Calculations on PtPdSr4 (#123) with r2SCAN meta-GGA yield an interband contribution to ε_2 at 3 eV of 2.9 and an interband contribution to ε_2 at 5 eV of 4.6.
With r2SCAN meta-GGA, we obtain for In4AuNiSr2 (#38) an interband contribution to ε_2 at 3 eV of 13 and an interband contribution to ε_2 at 5 eV of 4.1.
With r2SCAN meta-GGA, we obtain for PdSc3 (#71) an interband contribution to ε_2 at 0.5 eV of 36, an interband contribution to ε_2 at 0.75 eV of 42, an interband contribution to ε_2 at 1 eV of 30, an interband contribution to ε_2 at 1.25 eV of 19, an interband contribution to ε_2 at 1.5 eV of 19 and an interband contribution to ε_2 at 2 eV of 15.
Calculations on CaPt2InSn (P21/m) with r2SCAN meta-GGA yield an interband contribution to ε_2 at 0.5 eV of 73, an interband contribution to ε_2 at 0.75 eV of 53, an interband contribution to ε_2 at 1 eV of 39, an interband contribution to ε_2 at 1.25 eV of 30, an interband contribution to ε_2 at 1.5 eV of 24 and an interband contribution to ε_2 at 2 eV of 14.
With r2SCAN meta-GGA, we obtain for Ir2Ba3O7 (#139) an interband contribution to ε_2 at 0.5 eV of 5.8, an interband contribution to ε_2 at 0.75 eV of 5.3, an interband contribution to ε_2 at 1 eV of 0.15, an interband contribution to ε_2 at 1.25 eV of 0.30, an interband contribution to ε_2 at 1.5 eV of 0.39 and an interband contribution to ε_2 at 2 eV of 0.52.
With r2SCAN meta-GGA, we obtain for ordered Ta0.25Nb0.75Mo (#47) an interband contribution to ε_2 at 0.5 eV of 52, an interband contribution to ε_2 at 0.75 eV of 33, an interband contribution to ε_2 at 1 eV of 28, an interband contribution to ε_2 at 1.25 eV of 28, an interband contribution to ε_2 at 1.5 eV of 25 and an interband contribution to ε_2 at 2 eV of 18.
With r2SCAN meta-GGA, we obtain for Ag2AcGe2 (#139) an interband contribution to ε_2 at 3 eV of 15 and an interband contribution to ε_2 at 5 eV of 7.6.
Calculations on Co3MgSi7 (#167) with r2SCAN meta-GGA yield an interband contribution to ε_2 at 0.5 eV of 20, an interband contribution to ε_2 at 0.75 eV of 10, an interband contribution to ε_2 at 1 eV of 13, an interband contribution to ε_2 at 1.25 eV of 23, an interband contribution to ε_2 at 1.5 eV of 22 and an interband contribution to ε_2 at 2 eV of 21.
Calculations on In2BiTeO8 (#65) with r2SCAN meta-GGA yield an interband contribution to ε_2 at 3 eV of 2.3 and an interband contribution to ε_2 at 5 eV of 2.1.
Calculations on Sn3In7 (#12) with r2SCAN meta-GGA yield an interband contribution to ε_2 at 3 eV of 9.3 and an interband contribution to ε_2 at 5 eV of 1.8.
Calculations on Ga2Co2Sr (#139) with r2SCAN meta-GGA yield an interband contribution to ε_2 at 0.5 eV of 38, an interband contribution to ε_2 at 0.75 eV of 42, an interband contribution to ε_2 at 1 eV of 31, an interband contribution to ε_2 at 1.25 eV of 37, an interband contribution to ε_2 at 1.5 eV of 33 and an interband contribution to ε_2 at 2 eV of 17.
Calculations on Sc5Mg2Pd2Au (P4/mbm) with r2SCAN meta-GGA yield an interband contribution to ε_2 at 0.5 eV of 78, an interband contribution to ε_2 at 0.75 eV of 57, an interband contribution to ε_2 at 1 eV of 37, an interband contribution to ε_2 at 1.25 eV of 22, an interband contribution to ε_2 at 1.5 eV of 18 and an interband contribution to ε_2 at 2 eV of 16.
Calculations on Au4Sr2Ba (#122) with r2SCAN meta-GGA yield an interband contribution to ε_2 at 3 eV of 9.6 and an interband contribution to ε_2 at 5 eV of 5.3.
Calculations on SnNb (#198) with r2SCAN meta-GGA yield an interband contribution to ε_2 at 0.5 eV of 52, an interband contribution to ε_2 at 0.75 eV of 32, an interband contribution to ε_2 at 1 eV of 28, an interband contribution to ε_2 at 1.25 eV of 24, an interband contribution to ε_2 at 1.5 eV of 23 and an interband contribution to ε_2 at 2 eV of 17.
With r2SCAN meta-GGA, we obtain for SnGa2Pd8 (#12) an interband contribution to ε_2 at 3 eV of 9.7 and an interband contribution to ε_2 at 5 eV of 6.2.
With r2SCAN meta-GGA, we obtain for Al2Zn2YCa (#164) an interband contribution to ε_2 at 3 eV of 12 and an interband contribution to ε_2 at 5 eV of 5.5.
With r2SCAN meta-GGA, we obtain for InTiZr3 (#63) an interband contribution to ε_2 at 3 eV of 14 and an interband contribution to ε_2 at 5 eV of 8.3.
With r2SCAN meta-GGA, we obtain for Ni3CuSe8 (#12) an interband contribution to ε_2 at 0.5 eV of 62, an interband contribution to ε_2 at 0.75 eV of 42, an interband contribution to ε_2 at 1 eV of 40, an interband contribution to ε_2 at 1.25 eV of 34, an interband contribution to ε_2 at 1.5 eV of 32 and an interband contribution to ε_2 at 2 eV of 21.
Calculations on Bi2Gd2Cs2S (#139) with r²SCAN+rVV10 yield an interband contribution to ε_2 at 0.5 eV of 1.1, an interband contribution to ε_2 at 0.75 eV of 1.4, an interband contribution to ε_2 at 1 eV of 2.4, an interband contribution to ε_2 at 1.25 eV of 4.8, an interband contribution to ε_2 at 1.5 eV of 5.7 and an interband contribution to ε_2 at 2 eV of 5.2.
Calculations on Ga3In6Ba2 (#189) with r2SCAN meta-GGA yield an interband contribution to ε_2 at 3 eV of 17 and an interband contribution to ε_2 at 5 eV of 3.3.
With r2SCAN meta-GGA, we obtain for ZnBa2Ge3 (#194) an interband contribution to ε_2 at 3 eV of 17 and an interband contribution to ε_2 at 5 eV of 6.5.
With r2SCAN meta-GGA, we obtain for ZnSr2Ge2 (#12) an interband contribution to ε_2 at 0.5 eV of 12, an interband contribution to ε_2 at 0.75 eV of 11, an interband contribution to ε_2 at 1 eV of 9.8, an interband contribution to ε_2 at 1.25 eV of 10, an interband contribution to ε_2 at 1.5 eV of 15 and an interband contribution to ε_2 at 2 eV of 18.
Calculations on ordered Hf1.5Zr0.5Ni (#42) with r2SCAN meta-GGA yield an interband contribution to ε_2 at 0.5 eV of 129, an interband contribution to ε_2 at 0.75 eV of 94, an interband contribution to ε_2 at 1 eV of 57, an interband contribution to ε_2 at 1.25 eV of 44, an interband contribution to ε_2 at 1.5 eV of 33 and an interband contribution to ε_2 at 2 eV of 22.
With r2SCAN meta-GGA, we obtain for Cu3Ni (#65) an interband contribution to ε_2 at 3 eV of 9.1 and an interband contribution to ε_2 at 5 eV of 4.9.
Calculations on ZrSiTe (#129) with r²SCAN+rVV10 yield an interband contribution to ε_2 at 0.5 eV of 45, an interband contribution to ε_2 at 0.75 eV of 15, an interband contribution to ε_2 at 1 eV of 8.1, an interband contribution to ε_2 at 1.25 eV of 9.1, an interband contribution to ε_2 at 1.5 eV of 9.1 and an interband contribution to ε_2 at 2 eV of 10.
Calculations on GaRh4La2Ge3 (#115) with r2SCAN meta-GGA yield an interband contribution to ε_2 at 3 eV of 12 and an interband contribution to ε_2 at 5 eV of 7.9.
Calculations on GeS (Amm2) with r²SCAN+rVV10 yield an interband contribution to ε_2 at 3 eV of 17 and an interband contribution to ε_2 at 5 eV of 11.
With r2SCAN meta-GGA, we obtain for AuSr2Si (#11) an interband contribution to ε_2 at 0.5 eV of 10, an interband contribution to ε_2 at 0.75 eV of 13, an interband contribution to ε_2 at 1 eV of 13, an interband contribution to ε_2 at 1.25 eV of 16, an interband contribution to ε_2 at 1.5 eV of 23 and an interband contribution to ε_2 at 2 eV of 10.
Calculations on In3Ba12O4 (#204) with r²SCAN+rVV10 yield an interband contribution to ε_2 at 0.5 eV of 31, an interband contribution to ε_2 at 0.75 eV of 24, an interband contribution to ε_2 at 1 eV of 18, an interband contribution to ε_2 at 1.25 eV of 12, an interband contribution to ε_2 at 1.5 eV of 8.6 and an interband contribution to ε_2 at 2 eV of 8.9.
With r2SCAN meta-GGA, we obtain for Sn2In6RhLa2 (#123) an interband contribution to ε_2 at 0.5 eV of 90, an interband contribution to ε_2 at 0.75 eV of 53, an interband contribution to ε_2 at 1 eV of 44, an interband contribution to ε_2 at 1.25 eV of 36, an interband contribution to ε_2 at 1.5 eV of 29 and an interband contribution to ε_2 at 2 eV of 21.
With r2SCAN meta-GGA, we obtain for Zn16AgY2 (#160) an interband contribution to ε_2 at 0.5 eV of 129, an interband contribution to ε_2 at 0.75 eV of 64, an interband contribution to ε_2 at 1 eV of 38, an interband contribution to ε_2 at 1.25 eV of 29, an interband contribution to ε_2 at 1.5 eV of 27 and an interband contribution to ε_2 at 2 eV of 24.
With r2SCAN meta-GGA, we obtain for Sn23Co6Ho7 (#164) an interband contribution to ε_2 at 0.5 eV of 58, an interband contribution to ε_2 at 0.75 eV of 47, an interband contribution to ε_2 at 1 eV of 39, an interband contribution to ε_2 at 1.25 eV of 39, an interband contribution to ε_2 at 1.5 eV of 40 and an interband contribution to ε_2 at 2 eV of 30.